crystal & space group & system & functional & remark & result \\
\hline
beta-Ga$_2$O$_3$ & - & gallium vacancy adjacent to hafnium incorporated on the gallium sublattice, 4-fold O-coordinated Ga site (mean distance 1.84 Å) and 4-fold O-coordinated Ga site (mean distance 1.84 Å), total magnetic moment 1 μB for q = -1 and 0 μB for q = -2, metastable configuration for q = -2 & HISS + one-dimensional multiphonon theory with HSE06 coupling & it has rearranged away from the named sites; one charge is never the lowest (negative U); the host also self-traps holes; from an extrapolated curve; other routes probably dominate; such values missed their lab check badly, and real capture can be far faster & direct multiphonon hole capture cross-section at 300 K, charge state -2 2e-17 cm² \\
Si-I & - & lattice vacancy adjacent to substitutional tellurium, charge state 0, S = 1, approximately C_3v symmetry & DD-PBE0 on HSE06 geometries & such values missed their lab check; the ground state is unsure; not corrected for spin contamination & axial ZFS D$_{SS}$ from the spin-spin interaction alone 597 MHz; magnitude of the transverse zero-field splitting from dipolar spin-spin coupling alone 0.00 MHz \\
HfO$_2$/SiO$_2$ on strained Si$_{0.5}$Ge$_{0.5}$(001) lattice-matched in plane to Si & - & added P atom (bonded to 1 O at 1.66 Å, 1 Si at 2.29 Å and 1 Ge at 2.34 Å; 0.5 Å into the Si0.5Ge0.5 from the Si0.5Ge0.5/SiO2 interface at the channel's upper face) at a Si dangling bond (backed by one Ge, one O and one Si) with P in place of the Si (charge 0; 0.5 Å into the Si0.5Ge0.5 from the Si0.5Ge0.5/SiO2 interface at the channel's upper face) in a stack & HSE06 ΔSCF & atoms' shifts narrowly missed their lab check; one small model of the interface; the alloy is an ordered stand-in & P 2p3/2 core-level energy below the Si$_{0.5}$Ge$_{0.5}$ valence band maximum, with one-point calibration to experiment 130.00 eV \\
monoclinic HfO$_2$ & - & niobium incorporated on the hafnium sublattice adjacent to lutetium incorporated on the hafnium sublattice, q = +1, S = 1/2, approximately C1 symmetry & PBEsol on HSE06 geometries & - & total net spin on hafnium atoms -0.04 electrons; total net spin on lutetium atoms 0.01 electrons; total net spin on niobium atoms 0.00 electrons; total net spin on oxygen atoms 1.04 electrons \\
vacancy on an O site near the interface of SiO$_2$ with polar-face 4H-SiC (structure model 3) & - & 3.2 Å inside the amorphous SiO$_2$ layer from interface 1, which it forms with the Si face ((0001)) of 4H-SiC, at a site with 2 bonds to Si & HSE06 & one site in one model & integrated spin density in charge state -1 1 μ_B; shortest Si-Si distance across the vacancy in charge state -1 3.70 Å; Hirshfeld spin moment of the Si atom carrying the most spin, charge state -1 0.62 μ_B \\
reaction of OH⁻(aq) with the low-k SiOCH model cluster Si(CH$_3$)(OH)$_2$-OSiH$_3$ that cleaves the Si–O bond & - & 6 extra explicit H2O, [etchant] = 1 M, associative pathway & r2SCAN-D4/SMD//B3LYP-D4 & this method missed its lab check; the change with temperature is unreliable & log₁₀(k$_{TST}$/s⁻¹) per bond (80 °C, [etchant] = 1 M) 3.4 \\
cubic CoAl & Pm$\bar{3}$m, #221 & under [110] uniaxial compressive stress & r²SCAN & run without spin, though a magnetic state lies lower at the highest stress & ε$_{trans}$ along [001] at ε$_{axial}$ = −12% 9.8 %; ε$_{trans}$ along [001] at ε$_{axial}$ = −13% 11.5 %; ε$_{trans}$ along [001] at ε$_{axial}$ = −14% 13.1 % \\
solid V(C12H18N)2 (C12H18N has SMILES c1c[cH-]c(CCN2CCCCC2)c1) & - & molecular crystal in the P21/c structure, primitive cell of 2 formula units & rev-vdW-DF2 & - & mean V-C bond length 2.263 Å; closest intermolecular H···H contact 2.15 Å; shortest intermolecular d(C···H) 2.80 Å; shortest intermolecular d(N···H) 2.82 Å \\